Calculated properties

In-Ga-Zn oxide (amorphous, 2:3:1 metal atomic ratio), In atom (neighbours O at 2.09, 2.10, 2.11 and 2.25 Å; nearest metal Ga at 3.24 Å; 2.02 Å from the defect) with the most spin in its sphere at an O vacancy with one H 3.0 Å away (charge 0; as H on metal; the missing O was bonded to 2 In, 1 Ga and 1 Zn; the metals nearest to the vacant site are In at 1.9 Å, In at 2.0 Å, In at 2.6 Å, In at 2.9 Å and In at 3.4 Å) by HSE06 on r²SCAN geometries (remark: a learned potential made the glass; the structure isn't a minimum in HSE06; this form is never the stable one in HSE06) => spin-up minus spin-down s-electron count in the atomic PAW sphere 0.071 electrons, on-site p spin magnetisation within the PAW radius 0.036 electrons, d contribution to the atomic spin moment inside the PAW sphere 0.015 electrons
bare InP(110) surface, etch step PF3(g) → F (on 1 In) + PF2 (on 1 P) (PF3 breaking its P-F bond), surface unit cell of 1.47 nm² by rev-vdW-DF2//r²SCAN+rVV10 (remark: not checked against measurements) => adsorption energy of the unreacted molecule (negative = exothermic) -0.31 eV, ΔE from the separated reactants to the product -0.16 eV
In-Ga-Zn oxide (amorphous, 2:1:2 metal atomic ratio), O atom (neighbours Ga at 1.88 Å (which has 4 O), In at 2.06 Å (5 O), In at 2.30 Å (6 O); 2.24 Å from the defect) at an O vacancy (charge +2; the missing O was bonded to 2 In and 1 Ga; nearest metals Ga at 2.0 Å, In at 2.2 Å, In at 2.5 Å, Ga at 3.3 Å and Zn at 3.6 Å), smeared by 1 eV, energy axis anchored to the peak position measured for ZnO by LAK with a full core hole on r²SCAN geometries (remark: such values missed their lab check; a learned potential made the glass; includes a lasting rearrangement of the glass) => O K-edge absorption onset at a cross section of 0.25 Mb 530.80 eV, center of gravity of the O K-edge absorption from 528 to 548 eV 538.40 eV, position of the 1st of 4 absorption peaks at the O K edge 534.7 eV, position of the 2nd of 4 oxygen K-edge absorption peaks 537.7 eV, O K-edge XAS peak energy E_peak (3rd of 4) 541.3 eV, O K-edge NEXAFS peak position (4th of 4) 547.0 eV
In-Ga-Zn oxide (amorphous, 3:1:2 metal atomic ratio), Zn atom (neighbours O at 1.95, 1.97 and 2.00 Å; H at 1.64 Å; nearest metal Zn at 3.12 Å; 1.64 Å from the defect) at two interstitial H from a split H2 (charge 0; as one H on metal and a hydroxyl; the metals nearest to either H are Zn at 1.6 Å, Zn at 1.9 Å, Ga at 2.3 Å, Zn at 2.5 Å and In at 2.7 Å) by DFT-r2SCAN (remark: such values missed their lab check; a learned potential made the glass; includes a lasting rearrangement of the glass; the sign means little, as η is near 1) => zinc-67 quadrupolar coupling C_Q 18.8 MHz, asymmetry parameter η of the electric field gradient tensor 0.83
Ti₂AlN (space group P6₃/mmc), vacancy-mediated migration of Na, substituting for Al, as a complex with a vacant Al site by DFT-r2SCAN (remark: not checked against measurements; activation energies built on it missed their lab check) => activation energy for migration within the (001) plane 0.75 eV, highest transition-state energy among the impurity hops, referenced to the ground-state impurity–vacancy complex 0.38 eV
4H-carborundum (space group P6₃mc), complex formed by P incorporated on the C sublattice and Mg incorporated on the Si sublattice, 4H polytype, charge 0, Cs but nearly C3v symmetry, local vibrational mode: the 2nd highest of 4, in a phonon gap by HSE06 at r²SCAN's lattice (remark: its lab check passed, but had no case like this) => mode frequency (harmonic) 721 cm^-1
low-cristobalite SiO₂(101) carrying 4.9 single (Q³) SiOH groups per 100 Å², reaction O-Zr(NEtMe)3* + H2 → O-ZrH(NEtMe)2* + HNEtMe (co-reactant's ligand exchange; following O-H* + Zr(NEtMe)4 → O-Zr(NEtMe)3* + HNEtMe; the grafted Zr is bonded to one O and one OH of the surface), 1.63 nm² surface cell by RPBE//r²SCAN+rVV10 (remark: r2SCAN+rVV10 missed its lab check on barriers; a barrierless path may exist) => E(TS) − E(adsorbed reactants) 1.01 eV, ETS relative to the separated reactants 1.03 eV, reverse barrier from the adsorbed products 0.96 eV, overall ΔE‡ including the desorption step (greatest rise from any state to any that follows it) 1.03 eV
bare HfO₂(1̄11) in the monoclinic phase, reaction GaMe3 → GaMe2* + Me* (dissociative adsorption), 1.31 nm² surface cell by r²SCAN+rVV10 (remark: not checked against measurements) => energy of adsorption of the unreacted species (exothermic taken as negative) -1.63 eV, ΔE_rxn (separated reactants → product) -1.28 eV